DFT results

| compound | symmetry | system | functional | remark | result |
|---|---|---|---|---|---|
| monoclinic Cd5Pb3S7Te | Cm | - | M11 | - | theoretical band gap 6.8 eV |
| tetragonal Fe7Ni9 | I4/mmm | - | PBEsol | not the ground state; doubtful: it relaxed to a cell whose proportions differ from the given one's by over 8% | volume 11 Å³ per atom |
| orthorhombic Au3TaSe4 | Imm2 | - | LDA | doubtful: it includes the strain energy of another functional's geometry | energy relative to the P-43m order 144.7 meV/atom |
| RhAs | Pnma | - | MGGAC | - | density of states within about 0.2 eV of the Fermi level 0.409 states/eV per atom |
| monoclinic CaTe2O5 | C2/c | - | PBEsol | - | mean electron effective mass 0.91 electron masses |
| monoclinic Be2ZnHg5S8 | C2 | - | PBEsol | - | hole mass (harmonic mean over directions) 0.251 m_e |
| Mg3Al2O6 | R3m | - | SevenNet-l3i5 (machine-learned potential) | - | bulk modulus 155 GPa |
| CsLiTeSe | P3m1 | - | r2SCAN | - | hole mass (harmonic mean over directions) 1.165 m_e |
| B20 manganese monogermanide | - | +2% biaxial strain in the (111) plane, other dimensions held | SevenNet-0 (machine-learned potential) | - | energy relative to the unstrained cell 7.562 meV/atom; mean in-plane stress, positive in tension 4.309 GPa |
| La5LuSb6 | C2/m | - | PET-MAD-S 1.6 (machine-learned potential) | - | volume 34 Å³ per atom |
| monoclinic Co3Ni2Cu2 | C2/m | - | MACE-MPA-0 (machine-learned potential) | without LO-TO splitting | highest zone-center phonon frequency 254 cm⁻¹ |
| monoclinic Hg2PbBi5 | Cm | +2.4% biaxial strain in the (010) plane, other dimensions held | WC | - | theoretical band gap 0.0 eV |